Computed values

Zr3NbCu2 (space group P4/mmm), neutral Nb vacancy, 24-atom cell | DFT-r2SCAN (remark: doubtful: the result may have an error that comes from the set-up or the analysis) | mean outward relaxation of the nearest neighbours around the defect: -0.025 Å
rhombohedral ordered ZnSe0.5Te0.5 (space group R3m), neutral missing zinc atom (v_Zn) (site 2 of 8), 48-atom cell | DFT-r2SCAN | mean outward relaxation of the nearest neighbours around the defect: -0.046 Å | maximum atomic displacement in the host lattice: 0.239 Å